Calculated properties

| Crystal | Space group | Case | Method | Remark | Energy per atom referenced to the P1-ordered phase with 50% unlike pairs [meV/atom] |
|---|---|---|---|---|---|
| Ni2BrCl3 | P-1 | P-1 order with 43% unlike pairs | r²SCAN | doubtful: it includes the strain energy of another functional's geometry | 0.829 |
| Fe4As3PSe4 | P-1 | P-1 order with 40% unlike pairs | SCAN+rVV10 | doubtful: it includes the strain energy of another functional's geometry | -0.748 |